At the r2SCAN level, Y2ZrZn6 in P6/mmm shows a resistivity × MFP, worst axis of 24.1 ×10⁻¹⁶ Ω m² and a transport spin polarization of -7 %.
According to r2SCAN, AgAu in Pmmn has a resistivity × MFP, worst axis of 10.7 ×10⁻¹⁶ Ω m².
According to r2SCAN, Hf2Zr7Rh2 in C2/m has a resistivity × MFP, worst axis of 21.0 ×10⁻¹⁶ Ω m² and a transport spin polarization of 0.0 %.
At the r2SCAN level, Ta2Nb6W in P-1 shows a resistivity × MFP, worst axis of 6.65 ×10⁻¹⁶ Ω m².
At the r2SCAN level, Ni4RhPt4 in I4/mmm shows a resistivity × MFP, worst axis of 8.25 ×10⁻¹⁶ Ω m² and a transport spin polarization of 35 %.
At the r2SCAN level, Zr3Fe2Ir in P4/mmm shows a resistivity × MFP, worst axis of 17.4 ×10⁻¹⁶ Ω m² and a transport spin polarization of 49 %.
At the r2SCAN level, Ga2Al3O8 in C2/m shows a resistivity × MFP, worst axis of 98.5 ×10⁻¹⁶ Ω m² and a transport spin polarization of -100 %.
At the r2SCAN level, MgAgZn in P-6m2 shows a resistivity × MFP, worst axis of 13.1 ×10⁻¹⁶ Ω m².
At the r2SCAN level, Ni9IrGe2 in P4/mmm shows a resistivity × MFP, worst axis of 20.4 ×10⁻¹⁶ Ω m² and a transport spin polarization of 45 %.
According to r2SCAN, La2Rh4AlGe3 in P-4m2 has a resistivity × MFP, worst axis of 30.8 ×10⁻¹⁶ Ω m².
According to r2SCAN, Sc2Ir5GaB2 in P4/mbm has a resistivity × MFP, worst axis of 229 ×10⁻¹⁶ Ω m².
At the r2SCAN level, YIr2Ga2 in I4/mmm shows a resistivity × MFP, worst axis of 11.4 ×10⁻¹⁶ Ω m².
At the r2SCAN level, Ir5AuZn6 in Immm shows a resistivity × MFP, worst axis of 14.3 ×10⁻¹⁶ Ω m².
According to r2SCAN, LiY3Rh2 in P-3m1 has a resistivity × MFP, worst axis of 19.1 ×10⁻¹⁶ Ω m².
At the r2SCAN level, Tm2ReC2 in Pnma shows a resistivity × MFP, worst axis of 33.5 ×10⁻¹⁶ Ω m².
At the r2SCAN level, CrFeRh4Ga2 in P4/mmm shows a resistivity × MFP, worst axis of 52.9 ×10⁻¹⁶ Ω m² and a transport spin polarization of 86 %.
According to r2SCAN, ScHf4Ru5 in P4/mmm has a resistivity × MFP, worst axis of 23.7 ×10⁻¹⁶ Ω m².
According to r2SCAN, Ta4Nb2Sn3C3 in C2/c has a resistivity × MFP, worst axis of 23.7 ×10⁻¹⁶ Ω m².
At the r2SCAN level, Hf8C3N2 in C2/m shows a resistivity × MFP, worst axis of 25.1 ×10⁻¹⁶ Ω m².
At the r2SCAN level, Hf4MoAu3 in P4/mmm shows a resistivity × MFP, worst axis of 14.8 ×10⁻¹⁶ Ω m².
According to r2SCAN, Sc3Mn3Al7Si5 in P63/mmc has a resistivity × MFP, worst axis of 91.6 ×10⁻¹⁶ Ω m².
According to r2SCAN, BaMgAu4Sn2 in R-3m has a resistivity × MFP, worst axis of 41.9 ×10⁻¹⁶ Ω m².
At the r²SCAN+rVV10 level, Y8CAs3Te4 in R-3m shows a resistivity × MFP, worst axis of 40.4 ×10⁻¹⁶ Ω m².
According to r2SCAN, La2RuZnC in P4/mmm has a resistivity × MFP, worst axis of 19.2 ×10⁻¹⁶ Ω m².